DFT results

Calculations on rock-salt LaSe with DFT-r2SCAN (remark: doubtful) yield a resistivity at 300 K of 23.5 μΩ cm. In the lab, LaSe (Fm-3m) shows a resistivity of 50 μΩ cm (NaCl type).
With DFT-PBEsol, we obtain for rock-salt SrTe (+0.8% biaxial strain in the (001) plane) a density of 4.871 g/cm³, a mean distance to the nearest neighbour of 3.301 Å, a shortest distance from Te to its first shell of neighbours of 3.301 Å, a longest distance from Te to its first shell of neighbours of 3.334 Å and a strain normal to the (001) plane of -0.193 %. Measurements on unstrained SrTe (rock-salt, Fm-3m) find a density of 4.83 g/cm³.
With HSE06@PBE, we obtain for ordered Sn<sub>0.5</sub>Si<sub>0.5</sub>O<sub>2</sub> [I-4] (-3.6% uniaxial strain along [001], other dimensions held) a calculated band gap of 5.13 eV.
Calculations on ordered Si<sub>0.5</sub>Ge<sub>0.5</sub> [R-3m] with CHGNet 0.3.0 (machine-learned potential) yield a volume of 22.0 Å³ per atom.